{"compound": "HZO (HfZrO4)", "space_group": "Pc", "system": "complex formed by Si at the Hf position and N at the O position, polar orthorhombic phase, Hf and Zr in alternate (001) planes, charge 0, spin 1/2, on the O site with 2 Hf and 1 Zr at a mean 2.11 Å, about C1 symmetry, nucleus: O with 1 Si at 1.98 Å, 2 Zr at 2.15 to 2.31 Å and 1 Hf at 2.18 Å, 2.64 Å from the atom with the most spin", "method": "r²SCAN on HSE06 geometries", "remark": "this charge is never the stable one; in a test radical the isotropic part was over 25% off the all-electron value", "isotropic part of the ¹⁷O hyperfine tensor [MHz]": -9.76, "¹⁷O anisotropic hfi parameter (A∥ − a)/2 [MHz]": -4.39}
{"compound": "α-aluminum oxide", "system": "complex formed by Si at the Al position and Mg at the Al position, charge +1, spin 1/2, about C1 symmetry, nucleus: O with 4 Al at 1.88 to 2.04 Å, 2.47 Å from the atom with the most spin", "method": "DD-PBE0 on HSE06 geometries", "isotropic part of the ¹⁷O hyperfine tensor [MHz]": -22.7, "¹⁷O anisotropic hfi parameter (A∥ − a)/2 [MHz]": -25.1, "¹⁷O CQ [MHz]": -1.06, "site spin magnetisation (Voronoi-cell integration) [electrons]": 0.142}
{"compound": "m-zirconium dioxide", "system": "complex formed by Ti at the Zr position and Si at the Zr position, charge -1, spin 1/2, about C1 symmetry, nucleus: O with 1 Ti at 2.12 Å and 3 Zr at 2.14 to 2.26 Å, 2.12 Å from the atom with the most spin", "method": "r²SCAN on HSE06 geometries", "remark": "in a test radical the isotropic part was over 25% off the all-electron value", "isotropic part of the ¹⁷O hyperfine tensor [MHz]": 1.19, "¹⁷O anisotropic hfi parameter (A∥ − a)/2 [MHz]": -2.46}
{"compound": "zincite (zinc oxide)", "system": "complex formed by Si at the Zn position and Cu at the Zn position, charge +2, spin 1/2, about C1 symmetry, nucleus: O with 1 Si at 1.64 Å and 2 Zn at 2.07 to 2.09 Å, 2.51 Å from the atom with the most spin", "method": "HSE06 hybrid DFT", "isotropic part of the ¹⁷O hyperfine tensor [MHz]": 2.17, "¹⁷O anisotropic hfi parameter (A∥ − a)/2 [MHz]": -0.33, "¹⁷O CQ [MHz]": -3.11, "asymmetry parameter η": 0.75, "site spin magnetisation (Voronoi-cell integration) [electrons]": -0.002}
{"compound": "monoclinic hafnia", "space_group": "P21/c", "system": "complex formed by an interstitial Li atom and Al at the Hf position, charge +1, spin 1/2, about C1 symmetry, nucleus: O with 1 Al at 1.90 Å, 1 Li at 1.92 Å, 1 O at 2.17 Å and 2 Hf at 2.20 to 2.74 Å, with the most spin", "method": "HSE06 hybrid DFT", "isotropic part of the ¹⁷O hyperfine tensor [MHz]": -57.0, "¹⁷O anisotropic hfi parameter (A∥ − a)/2 [MHz]": -84.1, "¹⁷O CQ [MHz]": -8.81, "asymmetry parameter η": 0.69, "site spin magnetisation (Voronoi-cell integration) [electrons]": 0.528, "local s-channel spin population (PAW-sphere projection) [electrons]": 0.011}
{"compound": "zircon-type ZrSiO4", "system": "complex formed by N at the O position and F at the O position, charge +1, spin 1/2, about Cs symmetry, nucleus: O with 1 Si at 1.63 Å and 2 Zr at 2.12 to 2.33 Å, 2.99 Å from the atom with the most spin, mean of 2 alike", "method": "DD-PBE0 on HSE06 geometries", "isotropic part of the ¹⁷O hyperfine tensor [MHz]": -3.63, "¹⁷O anisotropic hfi parameter (A∥ − a)/2 [MHz]": -2.05, "¹⁷O CQ [MHz]": -2.90, "site spin magnetisation (Voronoi-cell integration) [electrons]": 0.011}
{"compound": "MgO", "space_group": "Fm-3m", "system": "Ga on Mg's site next to Na on Mg's site, charge -1, spin 1/2, about C2v symmetry, nucleus: O with 4 Mg at 2.02 to 2.12 Å, 1 Ga at 2.09 Å and 1 Na at 2.23 Å, 2.09 Å from the atom with the most spin, mean of 2 alike", "method": "PBEsol on HSE06 geometries", "remark": "this charge is never the stable one", "isotropic part of the ¹⁷O hyperfine tensor [MHz]": -103, "¹⁷O anisotropic hfi parameter (A∥ − a)/2 [MHz]": -9.41, "¹⁷O CQ [MHz]": -2.57, "site spin magnetisation (Voronoi-cell integration) [electrons]": 0.068}
{"compound": "α-quartz silica", "system": "complex formed by an interstitial Li atom and Al at the Si position, charge -1, spin 1/2, about C1 symmetry, nucleus: O with 2 Si at 1.60 to 1.63 Å, 3.34 Å from the atom with the most spin", "method": "HSE06 hybrid DFT", "remark": "this charge is never the stable one", "isotropic part of the ¹⁷O hyperfine tensor [MHz]": -98.7, "¹⁷O anisotropic hfi parameter (A∥ − a)/2 [MHz]": -4.60, "¹⁷O CQ [MHz]": -5.89, "asymmetry parameter η": 0.05, "site spin magnetisation (Voronoi-cell integration) [electrons]": 0.064, "local s-channel spin population (PAW-sphere projection) [electrons]": 0.010}
{"compound": "α-quartz germania", "system": "S at the O position, charge +1, spin 1/2, about C1 symmetry, nucleus: O with 2 Ge at 1.74 to 1.75 Å, 2.98 Å from the atom with the most spin", "method": "HSE06 hybrid DFT", "remark": "a lower, rearranged state exists", "isotropic part of the ¹⁷O hyperfine tensor [MHz]": -9.82, "¹⁷O anisotropic hfi parameter (A∥ − a)/2 [MHz]": -4.67, "¹⁷O CQ [MHz]": -7.41, "asymmetry parameter η": 0.52, "site spin magnetisation (Voronoi-cell integration) [electrons]": 0.028, "local s-channel spin population (PAW-sphere projection) [electrons]": 0.001}
{"compound": "hexagonal lanthana", "system": "complex formed by a missing O atom and Zr at the La position, charge -2, spin 3/2, on the O site with 4 La at a mean 2.39 Å, about C3v symmetry, nucleus: O with 4 La at 2.34 to 2.49 Å, 5.9 Å from the atom with the most spin", "method": "DD-PBE0 on HSE06 geometries", "isotropic part of the ¹⁷O hyperfine tensor [MHz]": -2.20, "¹⁷O anisotropic hfi parameter (A∥ − a)/2 [MHz]": -0.23, "¹⁷O CQ [MHz]": -0.68, "site spin magnetisation (Voronoi-cell integration) [electrons]": 0.006}
{"compound": "tetragonal rutile tin dioxide", "system": "Au at the Sn position, charge -1, spin 1, about D2h symmetry, nucleus: O with 3 Sn at 2.04 to 2.08 Å, 4.7 Å from the atom with the most spin, mean of 2 alike", "method": "PBEsol on HSE06 geometries", "remark": "the ground state is unsure", "isotropic part of the ¹⁷O hyperfine tensor [MHz]": -13.3, "¹⁷O anisotropic hfi parameter (A∥ − a)/2 [MHz]": -1.27, "¹⁷O CQ [MHz]": 6.43, "site spin magnetisation (Voronoi-cell integration) [electrons]": 0.018}
{"compound": "β-Ga2O3", "space_group": "C2/m", "system": "Bi on Ga's site, charge +1, spin 1/2, on the Ga site with 6 O at a mean 2.00 Å, about Cs symmetry, nucleus: O with 2 Ga at 1.84 Å and 1 Bi at 2.14 Å, 2.14 Å from the atom with the most spin", "method": "HSE06 hybrid DFT", "isotropic part of the ¹⁷O hyperfine tensor [MHz]": -95.8, "¹⁷O anisotropic hfi parameter (A∥ − a)/2 [MHz]": -19.3, "¹⁷O CQ [MHz]": 6.86, "asymmetry parameter η": 0.11, "site spin magnetisation (Voronoi-cell integration) [electrons]": 0.115, "local s-channel spin population (PAW-sphere projection) [electrons]": 0.011}
{"compound": "hafnon (hafnium silicate)", "system": "complex formed by N at the O position and B at the Si position, charge +3, spin 1/2, about C1 symmetry, nucleus: O with 1 B at 1.41 Å and 2 Hf at 2.13 to 2.34 Å, 2.58 Å from the atom with the most spin", "method": "DD-PBE0 on HSE06 geometries", "isotropic part of the ¹⁷O hyperfine tensor [MHz]": 0.00, "¹⁷O anisotropic hfi parameter (A∥ − a)/2 [MHz]": -1.72, "¹⁷O CQ [MHz]": -4.45, "site spin magnetisation (Voronoi-cell integration) [electrons]": 0.011}